DFT results

ordered SnS1.5Se0.5 (space group Cm), 2D form, 2-layer slab; PBEsol+D3; orientationally averaged effective hole mass (harmonic average): 0.446 m_e